Q: What does r²SCAN+rVV10 give for the ScGe(010)/CaO2H2(0001) interface?
A: The d_min (film–substrate) is 2.21 angstrom and the interface dipole is 2.55 eV.

Q: What does r²SCAN+rVV10 give for Pm-3m HoRh(100) on Imma SiB3(010)?
A: The d_min (film–substrate) is 2.16 angstrom and the interface dipole is -0.612 eV.

Q: What does r²SCAN+rVV10 with HSE06 band edges give for AlNbO4(110) on a PbS(110) substrate, coincidence cell 4?
A: The barrier height for holes going from AlNbO4 to PbS is -3.02 eV and the barrier height for electrons going from PbS to AlNbO4 is 1.65 eV.

Task: estimate the HSE06+SOC result for the interface of In0.8125Ga0.1875As0.375P0.625 with InP on InP(001).
Answer: barrier height for electrons going from In0.8125Ga0.1875As0.375P0.625 to InP 0.127 eV, barrier height for holes going from In0.8125Ga0.1875As0.375P0.625 to InP 0.202 eV, calculated band gap of In0.8125Ga0.1875As0.375P0.625 1.05 eV and calculated band gap of InP 1.38 eV